First-principles data

180° domain wall on the (11-20) plane in wurtzite AlN, the armchair inversion boundary, at +4% biaxial strain across the polar axis | r2SCAN+rVV10 (remark: not checked against measurements) | domain wall energy: 240 mJ/m² | activation energy per unit area for moving the entire domain wall one step: 196.5 mJ/m² | electric field at which the barrier to whole-wall motion vanishes at 0 K: 18 MV/cm | polarization change from one side of the DW to the other: 232.2 μC cm⁻²
180° domain wall on the (21-30) plane in wurtzite GaN, an IDB* with a kink every 2½ cells, whose step moves those kinks, at +1% biaxial strain across the polar axis | r2SCAN+rVV10 (remark: not checked against measurements) | domain wall energy: 366.7 mJ/m² | activation energy per unit area for moving the entire domain wall one step: 193.8 mJ/m² | electric field at which the barrier to whole-wall motion vanishes at 0 K: 24 MV/cm | polarization change from one side of the DW to the other: 260.7 μC cm⁻²
180° domain wall of (100) orientation in ZrO2 in its polar orthorhombic Pca2_1 structure, with the tetragonal pattern kept and the polar layers in register, at +1% biaxial strain across the polar axis | r2SCAN (remark: not checked against measurements) | domain wall energy: 165.6 mJ/m² | energy barrier for collective wall migration by one step (O remains in its cation tetrahedron): 73.7 mJ/m² | change in polarization across the wall, with oxygen staying in its cation tetrahedron: 94.6 μC cm⁻²
180° domain wall of (110) orientation in HfO2 in its polar orthorhombic Pca2_1 structure, with the tetragonal pattern reversed and the polar layers shifted by half a cell | PBEsol (remark: not checked against measurements) | domain wall energy: 740.5 mJ/m² | energy barrier for collective wall migration by one step (O remains in its cation tetrahedron): 132.2 mJ/m² | change in polarization across the wall, with oxygen staying in its cation tetrahedron: 108.7 μC cm⁻²
180° polarization domain wall with (100) as its wall plane in ferroelectric tetragonal BaTiO3, at -3% biaxial strain across the polar axis | HSE06 on r2SCAN+rVV10 geometries (remark: not checked against measurements) | domain wall energy: 34.8 mJ/m²
180° domain wall on the (11-20) plane in wurtzite LiI, the armchair inversion boundary | LDA on r2SCAN+rVV10 geometries (remark: not checked against measurements) | domain wall energy: 34.4 mJ/m² | activation energy per unit area for moving the entire domain wall one step: 35.0 mJ/m²
180° domain wall on the (21-30) plane in wurtzite SiC, an IDB* with a kink every 2½ cells, whose step moves those kinks | LDA on r2SCAN+rVV10 geometries (remark: not checked against measurements) | domain wall energy: 557 mJ/m² | activation energy per unit area for moving the entire domain wall one step: 366.2 mJ/m²
180° domain wall on the (10-10) plane in wurtzite CdS, the zigzag inversion boundary IDB*, at -3% biaxial strain across the polar axis | r2SCAN+rVV10 (remark: not checked against measurements) | domain wall energy: 147 mJ/m² | activation energy per unit area for moving the entire domain wall one step: 246.3 mJ/m² | electric field at which the barrier to whole-wall motion vanishes at 0 K: 24 MV/cm | polarization change from one side of the DW to the other: 119.0 μC cm⁻²
the 180° domain wall on (21-30) in wurtzite BN, an IDB* with a kink every 2½ cells, whose step moves those kinks, at +4% biaxial strain across the polar axis | r2SCAN+rVV10 (remark: not checked against measurements) | domain wall energy: 780.4 mJ/m² | activation energy per unit area for moving the entire domain wall one step: 609.6 mJ/m² | electric field at which the barrier to whole-wall motion vanishes at 0 K: 69 MV/cm | polarization change from one side of the DW to the other: 403.4 μC cm⁻²
180° domain wall on the (31-40) plane in wurtzite ZnS, an IDB* with a kink every 3½ cells, whose step moves those kinks, at -4% biaxial strain across the polar axis | HSE06 on r2SCAN+rVV10 geometries (remark: not checked against measurements) | domain wall energy: 205.2 mJ/m² | activation energy per unit area for moving the entire domain wall one step: 83.3 mJ/m²
180° polarization domain wall with (100) as its wall plane in ferroelectric tetragonal PbTiO3, held at its room-temperature lattice | HSE06 on r2SCAN+rVV10 geometries (remark: not checked against measurements) | domain wall energy: 212.2 mJ/m²
head-to-tail 90° domain boundary parallel to (011) in orthorhombic Hf0.75Zr0.25O2 (space group Pca21), a twin that exchanges b and c, by the operation (a,c,-b), cations ordered with one Zr in each 12-atom cell | r2SCAN (remark: not checked against measurements) | domain wall energy: 581.5 mJ/m² | energy barrier for collective wall migration by one step (O remains in its cation tetrahedron): 132.7 mJ/m² | change in polarization across the wall, with oxygen staying in its cation tetrahedron: 73.8 μC cm⁻²
the 180° domain wall on (11-20) in R3c LiTaO3, the Y wall, at +1% biaxial strain across the polar axis | r2SCAN+rVV10 (remark: not checked against measurements) | domain wall energy: 78.4 mJ/m² | activation energy per unit area for moving the entire domain wall one step: 21.3 mJ/m² | electric field at which the barrier to whole-wall motion vanishes at 0 K: 2.8 MV/cm | polarization change from one side of the DW to the other: 116.9 μC cm⁻² | lattice expansion perpendicular to the wall plane: 0 pm | largest Bloch-like polar displacement in the wall: 0.01 Å
the 180° domain wall on (31-40) in wurtzite ZnO, an IDB* with a kink every 3½ cells, whose step moves those kinks, at +2% biaxial strain across the polar axis | PBEsol (remark: not checked against measurements) | domain wall energy: 154.6 mJ/m² | activation energy per unit area for moving the entire domain wall one step: 47.3 mJ/m² | polarization change from one side of the DW to the other: 153.9 μC cm⁻²
180° domain wall on the (10-10) plane in wurtzite Al0.954Sc0.046N, the zigzag inversion boundary IDB*, one random arrangement of 216 sites | HSE06 on r2SCAN+rVV10 geometries (remark: not checked against measurements) | domain wall energy: 225 mJ/m² | average activation energy per unit wall area for moving a flat domain wall by one step: 518 mJ/m²
180° domain wall on the (11-20) plane in wurtzite Zn0.833Ca0.167O, the armchair inversion boundary, one random arrangement of 240 sites | LDA on r2SCAN+rVV10 geometries (remark: not checked against measurements) | domain wall energy: 179 mJ/m² | average activation energy per unit wall area for moving a flat domain wall by one step: 118 mJ/m²
180° domain wall on the (21-30) plane in wurtzite BeO, an IDB* with a kink every 2½ cells, whose step moves those kinks, at +4% biaxial strain across the polar axis | LDA on r2SCAN+rVV10 geometries (remark: not checked against measurements) | domain wall energy: 230.7 mJ/m² | activation energy per unit area for moving the entire domain wall one step: 160.2 mJ/m²
the 180° domain wall on (010) in polar orthorhombic (Pca21) Hf0.5Zr0.5O2, with the tetragonal pattern reversed and the polar layers in register, which is locally Pbca, cations ordered in planes that alternate along b | PBEsol (remark: not checked against measurements; a lower form on the path isn't counted) | domain wall energy: -23.8 mJ/m² | energy barrier for collective wall migration by one step (O remains in its cation tetrahedron): 578.3 mJ/m²
180° domain wall on the (10-10) plane in wurtzite Al0.417In0.583N, the zigzag inversion boundary IDB*, one random arrangement of 216 sites | PBEsol on r2SCAN+rVV10 geometries (remark: not checked against measurements) | domain wall energy: 240 mJ/m²
180° domain wall of (010) orientation in Zr0.929Ce0.071O2 in its polar orthorhombic Pca2_1 structure, with the tetragonal pattern reversed and the polar layers in register, which is locally Pbca, one random arrangement of 168 sites | r2SCAN on r2SCAN+rVV10 geometries (remark: not checked against measurements) | domain wall energy: -11 mJ/m² | mean barrier for the wall to move one step, held flat (with oxygen crossing the cation plane): 222 mJ/m²
180° domain wall on the (11-20) plane in wurtzite CuI, the armchair inversion boundary, at -3% biaxial strain across the polar axis | r2SCAN (remark: not checked against measurements; a lower form on the path isn't counted) | domain wall energy: 0.3 mJ/m²
180° domain wall of (010) orientation in Hf0.929Ce0.071O2 in its polar orthorhombic Pca2_1 structure, with the tetragonal pattern reversed and the polar layers in register, which is locally Pbca, one random arrangement of 168 sites | r2SCAN+rVV10 (remark: not checked against measurements) | domain wall energy: -42 mJ/m² | mean barrier for the wall to move one step, held flat (with oxygen crossing the cation plane): 270 mJ/m²
180° domain wall on the (21-30) plane in wurtzite AgI, an IDB* with a kink every 2½ cells, whose step moves those kinks | r2SCAN (remark: not checked against measurements) | domain wall energy: 22.5 mJ/m² | activation energy per unit area for moving the entire domain wall one step: 20.9 mJ/m² | polarization change from one side of the DW to the other: 42.5 μC cm⁻²
180° domain wall on the (11-20) plane in wurtzite Al0.500Mg0.250Hf0.250N, the armchair inversion boundary, one random arrangement of 240 sites | r2SCAN on r2SCAN+rVV10 geometries (remark: not checked against measurements) | domain wall energy: 204 mJ/m² | average activation energy per unit wall area for moving a flat domain wall by one step: 110 mJ/m²